With HSE06, we obtain for the (100) surface of Ba₂HfSe₄ [I4/mmm, no. 139] (7.7 Å slab) a mean NN distance of 2.777 Å, a height difference between the highest and lowest nuclei in the film of 5.775 Å and a minimum distance between any two atoms of 2.484 Å.
With HSE06, we obtain for a slab cut parallel to the (100) plane of BaInP (slab thickness of about 8 Å, indexed in the ordered cell, Ba atoms nearest the surface replaced with Sr) (remark: doubtful) a density of states within about 0.2 eV of the Fermi energy of 0.227 states/eV per atom.